| Formula | Symmetry | Case | Theory | Remark | Result |
|---|---|---|---|---|---|
| Hf3CSb | Cmcm | O_C, 1 out of 6 | DFT-r2SCAN | - | DOS near EF (about ±0.4 eV) 0.371 states/eV per atom |
| Nb8AsP7 | P1 | neutral Nb vacancy (site 1 of 5), 32-atom cell, from the pure elements | DFT-PBEsol | - | formation energy 4.57 eV |
| Ga3Pt4Sr2As | C222 | neutral Vac_Ga (4-fold site), 30 atoms/cell | DFT-HSE06 | - | DOS near EF (about ±0.4 eV) 0.291 states/eV per atom |
| PtSc6P2Se3 | P-1 | neutral Pt_P, 36 atoms/cell | DFT-HSE06 | - | DOS near EF (about ±0.4 eV) 0.388 states/eV per atom |
| ZnAl2SnN4 | Pm | Bi substituting for Sn, 1 in 4 | DFT (LDA) | - | total spin moment per cell 0.969 μ_B; maximum atom-resolved spin moment 0.340 μ_B |
| Ti4GeN2 | Cmcm | Sn_Ge, 1 out of 6 | DFT-HSE06 | - | DOS near EF (about ±0.4 eV) 0.356 states/eV per atom |
| Al4Rh2Ru4TiTa | I4mm | - | LAK | - | DOS near EF (about ±0.4 eV) 0.246 states/eV per atom |
| TaNb2WMo4 | P2/m | - | DFT-PBEsol | - | DOS near EF (about ±0.4 eV) 0.562 states/eV per atom; G_VRH 104.1 GPa; Hill Young's modulus EH 274.6 GPa; ω_max(Γ) of the simulation cell 262.1 1/cm; mixing energy relative to TaNb3Mo4 and TaW3Mo4 in the P2/m structure -11.15 meV per atom; Poisson's ratio νH in the Hill approximation 0.319 |
| Cu4I3Cl | P-42m | S_I (site 1 of 2), 16.7% S-doped, at a (001) biaxial strain of -1% (ordered structure's axes) | DFT-PBEsol | doubtful | cell parameter along the c axis 5.643 Å |
| Cr2Ti2CN3 | R-3m | neutral Cr_Ti, 32 atoms/cell | HISS | - | total spin moment per cell 23.38 μ_B; maximum atom-resolved spin moment 2.658 μ_B |
| Nb5Se4 | I4/m | Pt_Nb (12-fold site), dopant: Pt, 6.67% | DFT-r2SCAN | - | a-axis lattice constant 10.00 Å; cell parameter along the c axis 3.386 Å; avg. dopant–NN distance (12 neighbors) 2.908 Å; change in average atomic volume -0.744 % |
| Al5Co2Ta(100) surface | I4/mmm | film thickness 7.8 Å | DFT-HSE06 | doubtful: it includes the strain energy of another functional's geometry | surface formation energy 2.42 J/m2 |
| Ga2GeO5 | Pnnm | P_O (site 2 of 4), 1 out of 20 | MS-B86bl | doubtful: it includes the strain energy of another functional's geometry | substitution energy 5.04 eV |
| RuRh2Pt | I4/mmm | - | BEEF-vdW | - | DOS near EF (about ±0.4 eV) 1.319 states/eV per atom |
| Ga3Cu3Se2Te4 | C2 | Ni_Cu (site 3 of 3), dopant: Ni, 16.7% | r2SCAN+rVV10 | - | total spin moment per cell 1 μ_B; maximum atom-resolved spin moment 0.876 μ_B |
| Pt2CoZr(100) surface | I4/mmm | film thickness 5.8 Å | r2SCAN+rVV10 | - | DOS near EF (about ±0.2 eV) 0.882 states/eV per atom; electron spin polarization in an energy window around EF -10.46 %; maximum atom-resolved spin moment 2.115 μ_B |
| triiron silicide | Fm-3m | Cr_Si, 1 out of 8 | DFT-PBEsol | doubtful | substitution energy 1.70 eV |
| Hf3RhCo2Al3 | P31m | neutral Al-on-Co antisite, 27-atom cell | AM05 | - | DOS near EF (about ±0.4 eV) 0.574 states/eV per atom |
| Cd9Se3Te5S | P31m | near configuration | DFT-PBEsol | - | pairwise interaction energy ΔE_int (positive = repulsive) 0.111 eV |
| SnFe3 | - | (10-10) film, roughly 9 Å in thickness, outermost Sn sites occupied by Ge | HSE03 | - | theoretical VBM–CBM gap 0.00 eV |
| RhSr2BaO5 | Immm | - | DFT-HSE06 | - | magnetic moment 0.11 Bohr magnetons per atom |
| ZrCu2STe2 | P-1 | neutral Zr_Cu (next to 1 Cu, 2 S, 2 Te and 2 Zr), 24 atoms/cell | DFT (LDA) | doubtful | total spin moment per cell 0.000 μ_B; maximum atom-resolved spin moment 0.000 μ_B |
| Mo2W2Ta3P7 | P3m1 | Mn_W (site 1 of 2), 1 out of 6 | DFT-PBEsol | - | DOS near EF (about ±0.4 eV) 0.374 states/eV per atom |
| AgAu2PdBa6 | R3 | neutral Vac_Au (next to 1 Ag and 6 Ba), 30-atom supercell, elemental reference states | vdW-DF-cx | doubtful: it includes the strain energy of another functional's geometry | formation energy 1.41 eV |